Computed values

crystal; symmetry; system; method; result; expt.
Cs2AlBS4; Fddd; -; r2SCAN+rVV10; formation energy from the elements -1.27 eV/atom; -
KTaB₂O₆; Pna2₁; -; r2SCAN, of the electrons alone, at long wavelengths; "Δn 0.037; refractive index n 1.775"; -
scandium rhodium silicide ScRh₃Si₇; R3̄c; -; DFT (r2SCAN); "solar absorptivity of a planar surface 50 %; −Re(ε)/Im(ε) at a wavelength of 350 nm 0.00; reflectivity R(λ = 350 nm) 49 %; luminous transmittance in daylight (10 nm film) 20 %; polarization-dependent reflectance difference (350 nm) 5 points; Ep,mid/Ep,max of the three principal plasma energies 1"; -
Li2MnAgB4; P-6m2; -; r2SCAN+rVV10; formation energy from the elements -0.25 eV/atom; -
AcGeTe₄; Pmn2₁; wavelength: 633, thickness: 10; r2SCAN+D4, from the optical spectrum; free-carrier plasma frequency ωp 4.62 eV; -
lithium nickel antimonide LiNiSb; P6₃/mmc; -; DFT (r2SCAN); "calculated density 5.98 g/cm3; crystal binding energy relative to isolated atoms 3.33 eV/atom; total DOS at the Fermi energy 0.477 per eV per atom"; -
Mg-Cd-In compound MgCdIn; Imm2; -; DFT (r2SCAN); magnetic moment 0.00 μB per atom; -
BiBr₂F; Cmcm; -; hybrid DFT (HSE06); calculated smallest valence-to-conduction band separation at the same k-point 2.42 eV; -
Ag3Sb; Pmm2; -; isotropic Eliashberg theory in PBEsol; isotropic Migdal–Eliashberg critical temperature 1.0 K; -
Zr-Hg compound Zr₂Hg; I4/mmm; -; DFT (PBEsol); formation energy from the elements -0.22 eV/atom; -
calcium titanium antimonide Ca₅Ti₂Sb₆; Pbam; -; DFT (r2SCAN); static dielectric constant κ 19.0; -
sodium iodide NaI; P6₃/mmc; -; r2SCAN+rVV10; "elastic bulk modulus 19 GPa; modulus of rigidity 10 GPa; tensile modulus 26 GPa"; "NaI (Fm-3m): bulk modulus 14.87 GPa (298 K, isothermal), Young's modulus 22 GPa; NaI (rock salt, Fm-3m): shear modulus 8.56 GPa (single crystal, 298 K, Hill average of single-crystal constants, ultrasonic pulse)"
cubic TlCdF₃; -; -; r2SCAN, averaged at 300 K; avg. mh* 1.07 mₑ; -
zirconium tin telluride ZrSnTe; P4/nmm; -; DFT (PBEsol); resistivity ρ at 300 K 29.9 uOhm cm; -
tetragonal CaWO₄; -; -; hybrid DFT (HSE06); calculated E_gap 5.70 eV; -
NaOH; P4/nmm; -; hybrid DFT (HSE06); calculated smallest valence-to-conduction band separation at the same k-point 5.38 eV; -